DFT results

formula & symmetry & system & functional & remark & result \\
\hline
an extra Na atom in amorphous GeSe & - & charge +1, mean over cells & r²SCAN & a learned potential made the glass & Bader charge on the sodium (Na) atom before migration 0.85 e; total spin magnetic moment at the initial NEB endpoint 0.0 μ_B; nearest-neighbour distance of Na in the initial state of migration 2.86 Å; E$_{strain}$ of the glass (initial state of migration) 0.16 eV \\
TiTaN2 & I41/amd & Na on Ti's site, an ordered alloy & r²SCAN & - & Bader charge on Na 0.82 e; local magnetic moment on Na 0 μ_B; relaxation volume 1.9 Å^3; shortest sodium-nitrogen distance 2.23 Å \\